Simulation summary

Q: What does PBEsol give for CsLuO₆Sn₂ (I-42m, #121)?
A: The density is 7.957 g/cm^3, the average nearest-neighbor distance ⟨dNN⟩ is 2.185 Å, the unit-cell parameter a is 5.672 Å, the c is 8.321 Å and the ⟨dNN⟩ (Lu site, 4-fold coordination) is 2.244 Å.

Task: estimate the rev-vdW-DF2 result for MoReS₄ (P-6m2, #187).
Answer: density 6.426 g/cm^3, average nearest-neighbor distance ⟨dNN⟩ 2.408 Å, unit-cell parameter a 3.175 Å, c 12.15 Å and ⟨dNN⟩ (S site, 3-fold coordination) 2.408 Å